Cs₅GeO₃(NH)(NH₂) (P1), gap: HSE06, wavelength: 589, thickness: 500 / r²SCAN with independent particles and HSE06's gap, at long wavelengths / zero-frequency IPA refractive index n(0): 1.78 / long-wavelength birefringence in the independent-particle approximation: 0.037